DFT results

HSE06 predicts that the O_i-H_i complex in cubic yttrium sesquioxide (charge 0, spin 1/2, about C1 symmetry, nucleus: Y with 7 O at 2.25 to 2.36 Å, 2.25 Å from the atom with the most spin) (remark: this charge is never the stable one; the isotropic part lacks core polarization) has a principal ⁸⁹Y hyperfine value (smallest in size) of 7.29 MHz, a principal ⁸⁹Y hyperfine value (middle in size) of 8.74 MHz and a principal ⁸⁹Y hyperfine value (largest in size) of 9.25 MHz.
PBEsol on r2SCAN+rVV10 geometries predicts that BaZrO3 (perovskite, 8 f.u.) with W-for-Zr substitution (×1) and Ba vacancy (×1) (zero-stress geometry in R3m, lowest-energy atomic arrangement found, axes chosen so that apc ≤ bpc ≤ cpc) (remark: not checked against measurements) has a mean Born effective charge of Ba along a of 2.73 e, a mean Born effective charge of Ba along b of 2.73 e, a mean Born effective charge of Ba along c of 2.73 e, a mean Born effective charge of Zr along a of 6.21 e, a mean Born effective charge of Zr along b of 6.21 e and a mean Born effective charge of Zr along c of 6.21 e.
optB86b-vdW on r2SCAN geometries predicts that Nb migration by the vacancy mechanism in RuSi [Pm-3m] (on Si's site, paired with a vacancy of Si) (remark: the same calculation in r2SCAN missed its lab check; may not be converged with the cell's size) has an activation energy of diffusion at a fixed vacancy concentration of 3.50 eV.
r2SCAN gives an O vacancy with added N near the interface of amorphous Al2O3 on amorphous InGaZnO4 (0.6 Å into the amorphous Al2O3 from interface 1) (remark: one site in one model; the passivant doesn't stay bonded at the defect; includes a wider rearrangement of the stack; an unsure charge correction; its depth differs with its charge; the same calculation in HSE06 missed its lab check) a transition level above valence band of amorphous InGaZnO4 (+5/-1) of 1.01 eV.